Computed values

Q: What does DFT-r2SCAN give for B on Ga's site next to interstitial Be in wurtzite GaN (space group P63mc) (charge 0, C1 but nearly Cs symmetry, local vibrational mode: the 3rd highest of 13)?
A: The ¹¹B→¹⁰B isotope shift of the harmonic frequency for the defect's B atom is 1.2 cm-1 and the ν_harm(¹⁵N) − ν_harm(¹⁴N) for substitution of one N at a distance of 1.43 Å from the defect B is -6.5 cm-1.

Task: estimate the rev-vdW-DF2 result for Ru(Me-amd)2(CO)2 adsorbed on Ru(0001) precovered with 5.7 CO per nm² (1.59 nm² cell, Me-amd: N,N'-dimethylacetamidinate).
Answer: longest ruthenium-nitrogen bond length in the adsorbate 2.21 Å, longest ruthenium-carbon bond length in the adsorbate 2.20 Å and longest carbon-oxygen bond length in the adsorbate 1.21 Å

Q: What does one-shot HSE06 on r²SCAN+rVV10 orbitals and geometries give for an isolated slab with 8 metal-atom layers built from bulk ferroelectric Pca21 ZrO2 in the (101) orientation (c as the polar axis, 1 surface oxygen exchanged one-for-one for NH on each side per 37 Å² cell) (remark: not checked against measurements; it may have no barrier to the lower form; sensitive to the arrangement of H; only metastable; the k-mesh can miss a band edge)?
A: The surface ionization energy at the positive end of the polarization is 5.32 eV, the EA (negative polar face) is 3.02 eV and the calculated VBM–CBM gap (counting any surface states) is 3.90 eV.

Task: estimate the r²SCAN molecular dynamics result for the Al PKA in AlF3 (α-AlF3, CN = 6 (F), 176 atoms, 0 K, knock-on along the Miller–Bravais direction [-0.28 1 -0.72 -0.28], 24° from the closest bond, miss distance 0.8 Å to the F atom 1.6 Å in front) (remark: not checked against measurements; a lower window of damage may have been missed).
Answer: displacement threshold Td for residual damage of any type 70.8 eV and minimum recoil energy to create a vacancy–interstitial pair of either the recoiling atom or another atom 70.8 eV

Q: What does HSE06-D3(BJ)//r²SCAN+rVV10 give for the reaction Zr* + N2H4(g) → Zr(N2H4)* at a top Zr atom (originally bonded to 6 F) on β-ZrF4(100) (1.54 nm² cell) (remark: not checked against measurements; a state may be metastable)?
A: The reaction energy of the ligand uptake step is -1.77 eV.

Task: estimate the optB86b-vdW on r²SCAN geometries result for Fe on Ti's site in Ti5Si3 (space group P63/mcm) (the lowest of the inequivalent sites, rich limits set by the pure elements or spontaneous vacancies, ignoring other compounds) (remark: not checked against measurements).
Answer: defect formation energy of dissolved Fe, Ti-rich chemical potentials, bulk Fe reference 0.69 eV and defect formation energy of dissolved Fe, Si-rich chemical potentials, bulk Fe reference -0.56 eV

Task: estimate the RPBE//r²SCAN+rVV10 result for the reaction O-Ti(OEt)3* + H2O → O-Ti(OH)(OEt)2* + EtOH (co-reactant's ligand exchange; following O-H* + Ti(OEt)4 → O-Ti(OEt)3* + EtOH; the grafted Ti is bonded to one O and one OH of the surface) on hydroxylated anatase TiO2(001), with 4.7 terminal OH per nm² (1.28 nm² cell) (remark: not checked against measurements).
Answer: adsorption energy prior to reaction, negative for binding 0.22 eV, reaction energy ΔE, separated reactants → separated products -0.01 eV, E(adsorbed products) − E(separated reactants), before desorption -0.26 eV and product desorption energy 0.24 eV

Task: estimate the DFT-r2SCAN result for an O atom (bonded to 1 Ga and 3 Zn; 2.77 Å from the defect) at interstitial H (charge -1; as H on metal; nearest metals In at 1.8 Å, Ga at 1.9 Å, Zn at 2.5 Å, Zn at 3.2 Å and In at 3.3 Å) in amorphous In-Ga-Zn-O (In:Ga:Zn = 2:1:3) (remark: such values missed their lab check; a learned potential made the glass; usually not the lowest form at this charge; includes a lasting rearrangement of the glass).
Answer: ¹⁷O quadrupole coupling constant (C_Q) 2.73 MHz and EFG tensor asymmetry 0.23

Task: estimate the HSE06 (partly with r²SCAN force constants) + T-matrix and Boltzmann transport result for a Cl interstitial defect (Cl_i) in ZB GaAs (defects of charge +1, ignoring scattering from mobile carriers) (remark: the same calculation in r2SCAN missed its lab check on dopants that give free carriers; the defect's scattering is probably a little low; from a small supercell, whose images affect the defect strongly; rough, as an atom is too loosely held to be harmonic).
Answer: phononic thermal conductivity at 300 K with 1 × 10¹⁷ defects per cubic centimeter 46.1 W/m·K, phonon thermal conductivity at 300 K and a defect density of 1 × 10¹⁸ cm⁻³ 45.3 W/m·K, kL (300 K, defect conc. 1e19 cm⁻³) 40.2 W/m·K, phononic thermal conductivity at 300 K with 1 × 10²⁰ defects per cubic centimeter 24.5 W/m·K and lattice thermal conductivity at 300 K for a defect concentration of 1 × 10²¹ cm⁻³ 10.3 W/m·K

Q: What does DFT-HSE06 give for Mg on C's site next to Si on C's site in C (space group Fd-3m) (charge -1, spin 1/2, about Cs symmetry, nucleus: Mg with 9 C at 1.80 to 2.22 Å and 1 Si at 2.22 Å, part of the defect, 1.8 Å from the atom with the most spin) (remark: the isotropic part lacks core polarization)?
A: The isotropic HFCC of magnesium-25 is 4.95 MHz and the axial component b of the ²⁵Mg hyperfine tensor (A∥ = A_iso + 2b) is -2.17 MHz.

Task: estimate the HISS result for a Co-for-Sn substitution (CoSn) in rutile SnO2 (M_tot = 1 μ_B at q = 0, M_tot = 2 μ_B at q = -1, metastable state at q = -1) (remark: a lower electronic state was found; this method missed its lab check).
Answer: transition level ε(0/-1) measured from the VBM 1.70 eV and transition level ε(0/-1) measured down from the CBM 2.35 eV

Q: What does DFT-PBEsol give for atomic I_ads on the (111) face of Cu (space group Fm-3m, No. 225) (I adsorbed at the A-type step (close-packed, square microfacet) of unreconstructed (557), terrace width 12.4 Å, 7.6 Å of step per I, coordinated to 1 Cu at the step foot, 1 at the step edge and 2 on the terrace) (remark: not checked against measurements; on a coarse k-mesh; may be a saddle)?
A: The relative energy ΔE with respect to the preferred site at the step is 0.23 eV.

Q: What does r²SCAN ΔSCF on r²SCAN+rVV10 geometries give for a surface O atom (bonded to 2 H and 2 La; donating an H bond to F, donating an H bond to O; 0.1 Å above the adsorbate-free surface's top heavy atom) beside reacted HF (split into F (on La) and H (on O)) on hydroxylated hexagonal La2O3(0001) (10.0 OH/nm²) (areal coverage of 0.83 per square nanometer) (remark: its lab check passed, but had no case like this; one of several forms of this termination; the surface is metastable, as it has a lower form; other products may be lower; a little less sure, as it converged slowly)?
A: The binding energy Eb of the oxygen 1s level with respect to the vacuum level of the surface without adsorbates (calibrated to one measured line) is 536.28 eV.

Task: estimate the DFT-r2SCAN result for near-interface trivalent germanium (two Ge back bonds, one O back bond), HfO2 on Ge(001) (0.4 Å into the Ge from interface 2, the lower (001) face of Ge against HfO2, total charge 0, reaction: among the atoms of Ge• + HF, a step that breaks Ge-O, O-Hf, O-Hf, O-Hf, Hf-O, Hf-O, Hf-O, O-Hf, O-Hf, O-Hf, O-H and Hf-F and forms Ge-F and Ge-H) (remark: one path at one site in one model; a more direct path may be much lower; the start was held apart, and is no minimum; may include a change elsewhere in the stack; more than one step, with one saddle converged; the path dips below its start; only H's modes are counted; not checked against measurements).
Answer: ZPE correction to the forward barrier (H) -0.175 eV, ΔZPE of the forward barrier for D -0.124 eV, zero-point vibrational energy correction to the reverse activation barrier, ordinary hydrogen (¹H) -0.075 eV, ΔZPE‡_rev (D) -0.053 eV, ZPE correction to ΔE_rxn with ordinary hydrogen (protium) -0.100 eV and ΔZPE of reaction for D -0.070 eV

Q: What does DFT-PBEsol give for B diffusion along the Σ11 (113)[1-10] symmetric tilt grain boundary in bcc Mo (remark: the same calculation in r2SCAN missed its lab check)?
A: The Q along [1-10] (formation + migration) is 2.06 eV, the Q along [33-2] (formation + migration) is 3.91 eV, the activation energy in the easiest direction minus the bulk value is 0.82 eV and the effective boundary activation energy with segregation, Qgb + E_seg, minus the bulk activation energy (lowest-Q direction) is -2.91 eV.

Task: estimate the DD-PBE0 on HSE06 geometries result for C on Si's site next to Zr on Si's site in alpha-quartz SiO2 (space group P3221) (charge +1, spin 1/2, about C1 symmetry, nucleus: Si with 4 O at 1.61 to 1.62 Å, 3.91 Å from the atom with the most spin) (remark: the isotropic part lacks core polarization).
Answer: ²⁹Si a_iso 0.90 MHz and ²⁹Si dipolar hyperfine coupling T (A∥ = a_iso + 2T) -0.25 MHz